DFT results

transition-state theory on HSE06-D3(BJ)//r²SCAN+rVV10 predicts that MoCl5 adsorbed on a full inhibitor layer of aniline (bound by aniline → C6H6N* + H*; 1.4 per nm²), less one molecule per cell, on SiO$_2$ (amorphous, dried, strained exposed Si, 1.4 free OH/nm²) (supercell area 1.45 nm², p$_{gas}$ = 10 Pa) (remark: not checked against measurements; one patch of a glass that a learned potential made; the slab has a lower form; with estimated vibrations) has a log10 θ$_{eq}$ of the intact molecule at 400 °C, neglecting reactions of -5.3.
transition-state theory on r²SCAN+rVV10 gives AlCl3 adsorbed on clean tungsten (110) surface (supercell area 1.13 nm², p$_{gas}$ = 10 Pa) a log10 θ$_{eq}$ of the intact molecule at 250 °C, neglecting reactions of 0.0.
transition-state theory on rev-vdW-DF2//r²SCAN+rVV10 gives Mo(CO)6 adsorbed on a full inhibitor layer of 2,2,6,6-tetramethyl-3,5-heptanedione (enol) (bound by Hthd → C11H19O2* + ½ H2; 1.3 per nm²) on clean molybdenum (110) surface (supercell area 1.54 nm², p$_{gas}$ = 10 Pa) (remark: not checked against measurements; it binds more strongly between the inhibitors; with estimated vibrations) a log10 θ$_{eq}$ of the intact molecule at 250 °C, neglecting reactions of -11.4.
transition-state theory on rev-vdW-DF2//r²SCAN+rVV10 predicts that bis(cyclopentadienyl)dihydridomolybdenum adsorbed on a full inhibitor layer of acetylacetone (enol) (bound by Hacac + NH2* → C5H7O2* + NH3; 3.4 per nm²), less one molecule per cell, on NH$_2$/NH-terminated amorphous Si$_3$N$_4$ (4.3 NH$_2$/nm², 4.3 NH/nm²) (supercell area 1.16 nm², p$_{gas}$ = 10 Pa) (remark: not checked against measurements; one patch of a glass that a learned potential made; the slab has a lower form; with estimated vibrations) has a log10 θ$_{eq}$ of the intact molecule at 250 °C, neglecting reactions of -7.5.